We ran r²SCAN, from the Fermi surface on Al$_3$U in I4/mmm and found that its average unscreened plasma frequency is 3.32 eV.

When La$_3$B$_3$N in P-1 is calculated with DFT-r2SCAN, the ΔE$_f$ is -0.74 eV atom⁻¹.

When a (11-1)-oriented surface of Nb$_6$Ta$_6$Cu$_{13}$O$_{36}$ in C2/m is calculated with DFT-r2SCAN, the IP is 4.21 eV.

We ran DFT-r2SCAN on the (001) surface of Ir3O7 in P-1 (slab: large) and found that its r2SCAN-calculated adsorption energy E$_{ads}$ for H$_2$O is -0.20 eV.